Calculated properties

compound & space group & case & method & result \\
\hline
Zr$_{3}$V$_{2}$Ge$_{3}$B & P6$_{3}$/mcm, #193 & - & DFT (r2SCAN) & maximum magnetic moment on an individual atom 1.55 Bohr magnetons; saturation magnetisation μ_0M_s 0.00 T; magnitude of the spin polarization at the Fermi level 0.0 %; FM stabilisation energy against the most favourable competing order -85.7 meV per magnetic atom \\
RbLuO$_{2}$ & R-3m, #166 & - & r2SCAN, of the electrons alone & n 1.880; birefringence Δn 0.102 \\
Ba$_{2}$CaAs$_{2}$ & Cmc2$_{1}$, #36 & - & DFT (PBE) & density 4.24 g/cm^3; E$_{coh}$ per atom 3.48 eV atom⁻¹ \\
ZnBe5N4 & P-3m1 & - & DFT (r2SCAN) & density 3.67 g/cm^3; energy above the lowest-energy combination of other phases 78 meV atom⁻¹; E$_{coh}$ per atom 4.91 eV atom⁻¹ \\
Mg$_{2}$Co & I4/mcm, #140 & - & DFT (PBE) & formation enthalpy 0.05 eV atom⁻¹ \\
Ni$_{2}$CoO$_{2}$(BO$_{3}$) & P2/m, #10 & - & DFT (r2SCAN) & volume per atom 8.9 Å³ per atom \\
Ca3SnH2 & Cmcm & - & r2SCAN+rVV10 & calculated band gap E$_{g}$ 0.38 eV \\
AgVO$_{3}$ & I-4m2, #119 & - & DFT (PBE) & magnetization M 0.00 μB/atom \\
Sr$_{3}$Ni$_{2}$O$_{5}$Cl$_{2}$ & I4/mmm, #139 & - & DFT (r2SCAN) & volume per atom 15.0 Å³ per atom \\
Fe$_{2}$OCl$_{4}$ & C2/m, #12 & - & DFT (r2SCAN) & formation enthalpy -1.18 eV atom⁻¹ \\
LiHo(CN2)2 & Pnma & - & r2SCAN+rVV10 & volume per atom 13.2 Å³ per atom \\
K2TlTaTe4 & I-42m & temperature: 300, carriers: holes, doping: 19 & strained cells' stresses (r2SCAN+rVV10) & AMSET input longitudinal modulus 24 GPa \\